Calculated properties

[LAK on r2SCAN geometries] a-InGaZnO4 obtained at a quenching rate of 270 K ps⁻¹, O atom (bonded to 2 Ga and 1 Zn at 1.83 to 2.00 Å), defect-free, quenched sample 7 (remark: such values missed their lab check; a learned potential made the glass): oxygen-17 quadrupolar coupling C_Q = 5.25 MHz
[optB88-vdW//rev-vdW-DF2] reaction 33/2 Mo(s) + MoHCp(CO)3(g) → 8 Mo2C(s) + 3/2 MoO2(s) + 3 H2(g) (remark: this method missed its lab check, putting depositions too far uphill): electronic energy change of the reaction, ΔE = -9.63 eV, free energy of reaction, ΔG_r, at 200 °C and a partial pressure of 1 bar for each gas = -10.77 eV, free energy of reaction, ΔG_r, at 300 °C and a partial pressure of 1 bar for each gas = -10.84 eV, free energy of reaction, ΔG_r, at 400 °C and a partial pressure of 1 bar for each gas = -10.93 eV
[r2SCAN] polar o-HfO2 with 6.25% of the cations replaced by Ti, clamped to the polar phase's (111) plane at -3% biaxial strain, in its own lowest orientation, one quasi-random Hf30Ti2O64 cell (remark: not checked against measurements): relative energy (polar Pca2_1 film = 0) = -1.0 meV per formula unit
[rev-vdW-DF2] Rh1 Si1 (Pnma, no. 62), (100) face, outer planes as cut: Si/Si/Rh/Rh at depths of 0.0/0.7/1.7/1.8 Å, axes: 5.6 × 3.1 × 6.4 Å (remark: not checked against measurements): workfunction = 5.04 eV
[HSE06] diamond-cubic Ge (Fd-3m), O on Ge's site, in its lowest form at each charge: ΔE_f (q = 0) at a hydrostatic volume change ΔV/V_0 = -1.5% = -106 meV, ΔE_f (q = 0) at a hydrostatic volume change ΔV/V_0 = +1.5% = 89 meV, ΔE_f at -2% biaxial strain in the (001) plane, lowest-energy defect orientation, q = 0 = -611 meV, ΔE_f at +2% biaxial strain in the (001) plane, lowest-energy defect orientation, q = 0 = -39 meV, change in defect formation energy at -1% strain under uniaxial stress along [110] for charge state 0, most favorable orientation = -148 meV, change in defect formation energy at +1% strain under uniaxial stress along [110] for charge state 0, most favorable orientation = -8 meV
[RPBE//r2SCAN+rVV10] bare W(110), reaction Ru(PhEt)(Et-chd) → Ru(PhEt)* + Et-chd* (Ru(PhEt)(Et-chd) = (1-ethyl-1,4-cyclohexadiene)(ethylbenzene)ruthenium), 1.13 nm² cell (remark: r2SCAN+rVV10 missed its lab check on barriers; from a constrained structure, not a true saddle): ΔE‡ relative to the separated reactants = -0.83 eV
[B2GP-PLYP-D3(BJ)//ωB97X-D3(BJ)] gas-phase dissociative ionization e⁻ + YCl3(NCMe) → YCl2(NCMe) + Cl⁺ + 2 e⁻, NCMe: acetonitrile (remark: not checked against measurements): thermochemical threshold at 0 K = 18.16 eV
[r2SCAN on HSE06 geometries] α-quartz SiO2 (P3221, no. 154), N_O-H_i associate, charge -1, spin 1/2, about C1 symmetry (remark: this charge is never the stable one): summed spin population Σρ(H) = 0.27 electrons, summed spin population Σρ(N) = 0.08 electrons, summed spin population Σρ(O) = 0.34 electrons, summed spin population Σρ(Si) = 0.31 electrons
[PBEsol on rescaled r2SCAN geometries] CoAl (Pm-3m), interstitial O, under 1 bar of O2, if no compound forms (remark: not checked against measurements; run without spin, though r2SCAN would give the crystal moments): log₁₀ c_eq (dissolved O atoms per host atom, T = 100 °C) = -2.9, log₁₀ c_eq (dissolved O atoms per host atom, T = 400 °C) = -3.4, log₁₀ c_eq (dissolved O atoms per host atom, T = 800 °C) = -3.6
[r2SCAN+rVV10 with HSE06 band edges] orthorhombic GeSe, Ga_Ge center (remark: this method missed its lab check): highest stable defect charge state = 1 e, lowest stable charge state q = -1 e
[r2SCAN ΔSCF on r2SCAN+rVV10 geometries] RuAl(110) (clean surface), surface Al atom (bonded to 6 Ru and 3 Al, and to Co of the adsorbate; level with the adsorbate-free surface's top heavy atom; one of 2 alike) beside intact adsorbed CoCp2, coverage 1.00 per nm² (remark: its lab check passed, but had no case like this; partly dissociated, with a bond stretched by over 18%; at best metastable, as a reacted form is lower): E_B(Al 2p3/2) − E_B(substrate Al 2p3/2) = 0.45 eV, Al 2p3/2 CLS in the initial-state approximation, relative to the substrate peak = 0.58 eV, core-hole screening contribution to the Al 2p3/2 BE shift relative to the substrate signal = -0.13 eV
[rev-vdW-DF2] AlH3 adsorbed on the (110) facet of Al3Ti with Al as the terminating layer: shortest bond from adsorbate Al to surface Al = 2.64 Å, shortest Al–Ti bond length between adsorbate and surface = 2.79 Å, shortest H–Al bond length between adsorbate and surface = 1.73 Å, maximum Al-H bond length within the adsorbate = 1.81 Å
[r2SCAN] amorphous Ga2O3, O atom (bonded to 3 Ga at 1.91 to 2.01 Å), defect-free, quenched sample 3 (remark: such values missed their lab check; a learned potential made the glass): oxygen-17 quadrupolar coupling C_Q = 5.06 MHz, electric-field-gradient (EFG) asymmetry η = 0.67
[LDA on r2SCAN+rVV10 geometries] V_O at the 180° domain wall parallel to (010) in the polar orthorhombic Pca2₁ phase of ZrO2, with the tetragonal pattern reversed and the polar layers in register, which is locally Pbca, charge +2, defect at (0.25, 0.75, 0.25) of the non-polar parent's cell, 3-fold O site, one defect per 54 Å² of wall (remark: not checked against measurements; uncorrected for its images' field, which can attract the wall): binding energy of the defect to the domain wall, positive for attraction = -0.006 eV, unsigned energy difference of the defect between the two domains = 0.001 eV
[ωB97M(2)//PBE0-D3(BJ)] gas-phase reaction SnH3(NiPr2) → SnH2 + HNiPr2 (remark: not checked against measurements): ΔH_rxn at 298 K = 62.4 kJ mol⁻¹
[optB88-vdW//rev-vdW-DF2] the reaction MoO(CH2CHCH2)* → Mo(CH2CHCH2)* + O* on Mo(321) (remark: this method puts whole depositions too far uphill): ΔE of reaction with adsorbates at infinite separation = -0.16 eV